the gas-phase reaction MoF5(NCO) → MoF5 + NCO
functional: ωB97M(2)//PBE0-D3(BJ)
remark: not checked against measurements
bond dissociation enthalpy at 298 K: 243.5 kJ mol⁻¹

gas-phase reaction In(NHtBu)3 → In(NHtBu)2 + NHtBu
functional: ωB97M-V//PBE0-D3(BJ)
remark: not checked against measurements
bond dissociation enthalpy at 298 K: 279.0 kJ mol⁻¹
reaction Gibbs free energy at 298 K and 1 bar: 220 kJ mol⁻¹
reaction Gibbs free energy at 500 K and 1 bar: 177 kJ mol⁻¹
reaction Gibbs free energy at 700 K and 1 bar: 134 kJ mol⁻¹

gas-phase reaction Ir(iPr-amd)(chd) → Ir(iPr-amd) + chd, chd: 1,3-cyclohexadiene, iPr-amd: N,N'-diisopropylacetamidinato
functional: r2SCAN-D4//PBE0-D3(BJ)
remark: not checked against measurements
bond dissociation enthalpy at 298 K: 417.2 kJ mol⁻¹

gas-phase reaction Hf(CH2SiMe3)Cl3 → HfCl3 + CH2SiMe3
functional: PBE0-D3(BJ)
remark: not checked against measurements
bond dissociation enthalpy at 298 K: 332.0 kJ mol⁻¹
ΔS(298 K, 1 bar) for the reaction: 193 J/(mol K)

gas-phase reaction MoO2Cl2(thf) → MoO2Cl2 + THF, thf: tetrahydrofuran
functional: ωB97M-V//PBE0-D3(BJ)
remark: this method missed its lab check
bond dissociation enthalpy at 298 K: 53.8 kJ mol⁻¹
reaction Gibbs free energy at 298 K and 1 bar: 5 kJ mol⁻¹
reaction Gibbs free energy at 500 K and 1 bar: -30 kJ mol⁻¹
reaction Gibbs free energy at 700 K and 1 bar: -65 kJ mol⁻¹

gas-phase reaction HfCl3(NSi2H6) → HfCl3 + NSi2H6, NSi2H6: disilylamido
functional: PBE0-D3(BJ)
remark: not checked against measurements
bond dissociation enthalpy at 298 K: 467.9 kJ mol⁻¹
ΔS(298 K, 1 bar) for the reaction: 191 J/(mol K)

the gas-phase reaction ZrCl2 → ZrCl + Cl
functional: CCSD(T)//PBE0-D3(BJ)
remark: not checked against measurements; a ground state's spin is unsure; spin-orbit coupling is treated only roughly
bond dissociation enthalpy at 298 K: 526.1 kJ mol⁻¹

gas-phase reaction AsEtCl2 → AsCl2 + Et
functional: ωB97M-V//PBE0-D3(BJ)
bond dissociation enthalpy at 298 K: 253.2 kJ mol⁻¹
reaction Gibbs free energy at 298 K and 1 bar: 196 kJ mol⁻¹
reaction Gibbs free energy at 500 K and 1 bar: 157 kJ mol⁻¹
reaction Gibbs free energy at 700 K and 1 bar: 119 kJ mol⁻¹

gas-phase reaction SnMe3(NMe2) → SnMe3 + NMe2
functional: ωB97M(2)//PBE0-D3(BJ)
remark: not checked against measurements
bond dissociation enthalpy at 298 K: 274.0 kJ mol⁻¹

gas-phase reaction Si(NMe2)3(OMe) → Si(NMe2)2(OMe) + NMe2
functional: ωB97M(2)//PBE0-D3(BJ)
remark: not checked against measurements
bond dissociation enthalpy at 298 K: 425.7 kJ mol⁻¹

gas-phase reaction SiF3(OSiH3) → SiF2(OSiH3) + F
functional: ωB97M-V//PBE0-D3(BJ)
bond dissociation enthalpy at 298 K: 685.6 kJ mol⁻¹
reaction Gibbs free energy at 298 K and 1 bar: 642 kJ mol⁻¹
reaction Gibbs free energy at 500 K and 1 bar: 612 kJ mol⁻¹
reaction Gibbs free energy at 700 K and 1 bar: 582 kJ mol⁻¹

the gas-phase reaction MnCl(CO)5 → Mn(CO)5 + Cl
functional: ωB97M-V//PBE0-D3(BJ)
bond dissociation enthalpy at 298 K: 327.9 kJ mol⁻¹
reaction Gibbs free energy at 298 K and 1 bar: 287 kJ mol⁻¹
reaction Gibbs free energy at 500 K and 1 bar: 258 kJ mol⁻¹
reaction Gibbs free energy at 700 K and 1 bar: 229 kJ mol⁻¹

gas-phase reaction InF2 → InF + F
functional: ωB97M-V//PBE0-D3(BJ)
remark: not checked against measurements
bond dissociation enthalpy at 298 K: 251.9 kJ mol⁻¹
reaction Gibbs free energy at 298 K and 1 bar: 221 kJ mol⁻¹
reaction Gibbs free energy at 500 K and 1 bar: 199 kJ mol⁻¹
reaction Gibbs free energy at 700 K and 1 bar: 177 kJ mol⁻¹

gas-phase reaction Ag(tfac) → Ag + tfac, tfac: trifluoroacetylacetonato
functional: PBE0-D3(BJ)
remark: not checked against measurements
bond dissociation enthalpy at 298 K: 239.4 kJ mol⁻¹
ΔS(298 K, 1 bar) for the reaction: 134 J/(mol K)

gas-phase reaction AsMe2(SH) → AsMe2 + SH
functional: ωB97M(2)//PBE0-D3(BJ)
remark: not checked against measurements
bond dissociation enthalpy at 298 K: 275.2 kJ mol⁻¹

gas-phase reaction AuCl(PEt3) → AuCl + PEt3
functional: r2SCAN-D4//PBE0-D3(BJ)
remark: this method missed its lab check
bond dissociation enthalpy at 298 K: 325.2 kJ mol⁻¹

the gas-phase reaction BH2F → BH2 + F
functional: r2SCAN-D4//PBE0-D3(BJ)
remark: not checked against measurements
bond dissociation enthalpy at 298 K: 692.3 kJ mol⁻¹

gas-phase reaction InCl2(O2CH) → InCl2 + O2CH
functional: ωB97M-V//PBE0-D3(BJ)
remark: not checked against measurements
bond dissociation enthalpy at 298 K: 401.4 kJ mol⁻¹
reaction Gibbs free energy at 298 K and 1 bar: 346 kJ mol⁻¹
reaction Gibbs free energy at 500 K and 1 bar: 307 kJ mol⁻¹
reaction Gibbs free energy at 700 K and 1 bar: 268 kJ mol⁻¹

gas-phase reaction SnH3(OH) → SnH3 + OH
functional: r2SCAN-D4//PBE0-D3(BJ)
remark: not checked against measurements
bond dissociation enthalpy at 298 K: 364.1 kJ mol⁻¹

gas-phase reaction WOF4(PMe3) → WOF4 + PMe3
functional: ωB97M(2)//PBE0-D3(BJ)
remark: this method missed its lab check
bond dissociation enthalpy at 298 K: 97.4 kJ mol⁻¹

gas-phase reaction NiCl → Ni + Cl
functional: r2SCAN-D4//PBE0-D3(BJ)
remark: a ground state's spin is unsure
bond dissociation enthalpy at 298 K: 371.8 kJ mol⁻¹

gas-phase reaction FeI3 → FeI2 + I
functional: PBE0-D3(BJ)
bond dissociation enthalpy at 298 K: 132.0 kJ mol⁻¹
ΔS(298 K, 1 bar) for the reaction: 115 J/(mol K)

gas-phase reaction SiCl(OiPr)3 → SiCl(OiPr)2 + OiPr
functional: ωB97M(2)//PBE0-D3(BJ)
remark: not checked against measurements
bond dissociation enthalpy at 298 K: 525.2 kJ mol⁻¹

gas-phase reaction TiCl(NH2)3 → Ti(NH2)3 + Cl
functional: ωB97M-V//PBE0-D3(BJ)
bond dissociation enthalpy at 298 K: 428.4 kJ mol⁻¹
reaction Gibbs free energy at 298 K and 1 bar: 385 kJ mol⁻¹
reaction Gibbs free energy at 500 K and 1 bar: 356 kJ mol⁻¹
reaction Gibbs free energy at 700 K and 1 bar: 327 kJ mol⁻¹

gas-phase reaction HfCp(OMe)3 → HfCp(OMe)2 + OMe
functional: ωB97M(2)//PBE0-D3(BJ)
remark: not checked against measurements
bond dissociation enthalpy at 298 K: 467.4 kJ mol⁻¹

gas-phase reaction WOF4(py) → WOF4 + pyridine, py: pyridine
functional: ωB97M-V//PBE0-D3(BJ)
remark: this method missed its lab check
bond dissociation enthalpy at 298 K: 113.8 kJ mol⁻¹
reaction Gibbs free energy at 298 K and 1 bar: 65 kJ mol⁻¹
reaction Gibbs free energy at 500 K and 1 bar: 29 kJ mol⁻¹
reaction Gibbs free energy at 700 K and 1 bar: -5 kJ mol⁻¹

the gas-phase reaction MoCl(NH2)4 → MoCl(NH2)3 + NH2
functional: ωB97M-V//PBE0-D3(BJ)
remark: not checked against measurements; a ground state's spin is unsure
bond dissociation enthalpy at 298 K: 254.1 kJ mol⁻¹
reaction Gibbs free energy at 298 K and 1 bar: 203 kJ mol⁻¹
reaction Gibbs free energy at 500 K and 1 bar: 168 kJ mol⁻¹
reaction Gibbs free energy at 700 K and 1 bar: 133 kJ mol⁻¹

gas-phase reaction NbCl5(thf) → NbCl5 + THF, thf: tetrahydrofuran
functional: ωB97M(2)//PBE0-D3(BJ)
remark: not checked against measurements
bond dissociation enthalpy at 298 K: 99.9 kJ mol⁻¹

gas-phase reaction Ru(PF3)4 → Ru(PF3)3 + PF3
functional: CCSD(T)//PBE0-D3(BJ)
remark: a ground state's spin is unsure
bond dissociation enthalpy at 298 K: 180.4 kJ mol⁻¹

gas-phase reaction GeMe3Cl → GeMe2Cl + Me
functional: CCSD(T)//PBE0-D3(BJ)
bond dissociation enthalpy at 298 K: 339.4 kJ mol⁻¹

gas-phase reaction SiMe(OMe)3 → Si(OMe)3 + Me
functional: ωB97M-V//PBE0-D3(BJ)
bond dissociation enthalpy at 298 K: 416.6 kJ mol⁻¹
reaction Gibbs free energy at 298 K and 1 bar: 369 kJ mol⁻¹
reaction Gibbs free energy at 500 K and 1 bar: 337 kJ mol⁻¹
reaction Gibbs free energy at 700 K and 1 bar: 305 kJ mol⁻¹

gas-phase reaction Si(tBu)(NMe2)3 → Si(NMe2)3 + tBu
functional: ωB97M(2)//PBE0-D3(BJ)
bond dissociation enthalpy at 298 K: 340.5 kJ mol⁻¹